compound; case; method; remark; core-level N 1s binding energy (from the vacuum level, calibrated to one measured line) [eV]
β-Si3N4(0001) (6.0 NH2/nm², 6.0 NH/nm²); "surface N atom (bonded to 3 Si; 2.9 Å below the surface's top heavy atom; one of 12 alike)"; r2SCAN ΔSCF on r2SCAN+rVV10 geometries; its lab check passed, but had no case like this; 400.64